DFT results

## first transition state of Si-Sn bond breaking in the aqueous etching of SiGeSn by HF (modeled with the SiH2(OH)-SnH3 cluster), 3 further explicit waters, etchant at 1 mol/L, associative path; at this point: Si-F forms and 2 H transfers
ωB97M-V/SMD//B3LYP-D4 results
Si-Sn WBO (bond to leaving group): 0.92
IAO atomic charge at the Si centre: 0.86 e
q_IAO(leaving Sn): 0.39 e
Wiberg bond index (WBI) for the incipient Si–F bond: 0.32

## second reaction intermediate of Si-Sn bond breaking in the wet etching of SiGeSn by aqueous HF2⁻ (cluster model SiF3-SnH3), 3 further explicit waters, etchant at 1 mol/L, associative path; at this point: adduct
ωB97M-V/SMD//B3LYP-D4 results
Si-Sn WBO (bond to leaving group): 0.72
IAO atomic charge at the Si centre: 1.74 e
q_IAO(leaving Sn): 0.20 e

## first transition state in the aqueous oxidation of the Si-Sn bond of SiH2(OH)-SnH3 (a cluster model of SiGeSn) by H2O2, 3 further explicit waters, etchant at 1 mol/L, multistep oxidation; at this point: Si-O forms, Si-Sn breaks and H transfer
ωB97M-V/SMD//B3LYP-D4 results
Si-Sn WBO (bond to leaving group): 0.78
IAO atomic charge at the Si centre: 0.97 e
q_IAO(leaving Sn): 0.26 e
Wiberg bond index (WBI) for the incipient Si–O bond: 0.34

## seventh intermediate in the aqueous oxidation of the Si-Sn bond of SiF3-SnH3 (a cluster model of SiGeSn) by HO2⁻, 3 further explicit waters, etchant at 1 mol/L, multistep oxidation; at this point: adduct
ωB97M-V/SMD//B3LYP-D4 results
Si-Sn WBO (bond to leaving group): 0.83
IAO atomic charge at the Si centre: 1.62 e
q_IAO(leaving Sn): 0.36 e
Wiberg bond order of the new Si–O bond: 0.57